Calculated properties

compound; symmetry; system; theory; remark; change in volume [%]
scandium tantalate; P-4m2; at 2 GPa; DFT (LDA); -; -0.917
HfW2N3; P-3m1; at 8 GPa; DFT (PBE); -; -2.358
scandium aluminate; I4/mcm; at 8 GPa; DFT (PBEsol); -; -3.527
Cu3Mg2CdSb4; P-42m; at 6 GPa; DFT (PBEsol); -; -8.149
Al5BN6; P3m1; at 5 GPa; DFT (r2SCAN); -; -2.116
AlBN2; P3m1; at 2 GPa; DFT (PBEsol); -; -0.782
InBNAs; P3m1; at 2 GPa; rev-vdW-DF2; -; -3.545
In2AlAs2Sb; P3m1; at 2 GPa; DFT (PBEsol); -; -3.379
GeSi2C2; R3m; at 4.5 GPa; rev-vdW-DF2; -; -5.176
PbCdS2; P3m1; at 2 GPa; DFT (r2SCAN); -; -4.288
MgZnAsF; P3m1; at 2 GPa; DFT (PBEsol); -; -4.075
GaBAsSb; R3m; at 2.5 GPa; DFT (LDA); -; -3.411
orthorhombic lutetium chromite; -; at 9 GPa; DFT (PBEsol); not the ground state; -3.831
Pb2SSe; R-3m; at 3 GPa; DFT (PBEsol); -; -4.695
V2OTeI2; P4mm; at 2 GPa; r2SCAN+rVV10; -; -5.029
Sr2TiHfO6; P4/mmm; at 6 GPa; DFT (PBE); -; -3.353
MoIrO6; P4/mmm; at 5 GPa; DFT (PBE); -; -2.290
Lu4Ti3O12; R-3; at 4 GPa; DFT (r2SCAN); -; -2.302
Ag2InGaS4; I-4; at 1 GPa; DFT (PBE); -; -1.683
CdZn3S2Se2; P3m1; at 6 GPa; DFT (PBE); -; -8.333
GaAl2PAs2; P3m1; at 4.5 GPa; DFT (PBEsol); -; -5.130
GaAl6N7; R3m; at 10 GPa; DFT (PBEsol); -; -4.459
stishovite (silica); -; at 6 GPa; DFT (PBE); -; -2.137
GeSiCSn; P3m1; at 2 GPa; rev-vdW-DF2; -; -2.822
TiRuO3; R3c; at 5 GPa; DFT (r2SCAN); -; -2.024
HfTi6C7; R-3m; at 8 GPa; DFT (PBE); -; -3.020
Ga4Sn3Pb; I-42m; at 1 GPa; DFT (PBEsol); -; -1.795
GaAlO3; R3c; at 2.5 GPa; DFT (PBEsol); -; -1.062
Pb3HfZr2Se9; P3m1; at 1 GPa; DFT (r2SCAN); -; -1.868
Ti2VCu3; P3m1; at 6 GPa; DFT (LDA); -; -3.524
MgLu2O4; I4/mmm; at 4.5 GPa; DFT (LDA); -; -2.285
HfGeTiSiO8; I-4m2; at 5 GPa; DFT (PBEsol); -; -2.492